Computed values

With r2SCAN+rVV10, we obtain for P42/mnm TaO2(110) on F-43m InP(110) (remark: this method failed a lab check: work of separation) a work per unit area to separate the interface into two free surfaces of 0.886 J/m2. With r2SCAN+rVV10, we obtain for GaP(110)/Si(110), lattice match 2 a work per unit area to separate the interface into two free surfaces of 2.05 J/m2, a shortest distance across the interface of 2.29 Å and an interface dipole potential of -0.193 eV.